DFT results

DFT-PBEsol run on Re diffusion along the coincidence interface of Mo(001) with TiN(001), 8:9 lattice match, 45° rotation, strains of -0.7% and -0.7% in TiN (remark: the same calculation in r2SCAN missed its lab check; an idealized interface) finished: diffusion barrier of the Re_MoV_Mo pair along [010] = 2.22 eV, diffusion barrier of the Re_MoV_Mo pair along [-100] = 2.22 eV, rhenium interstitial or interstitialcy migration barrier in the [010] direction = 2.29 eV, rhenium interstitial or interstitialcy migration barrier in the [-100] direction = 2.29 eV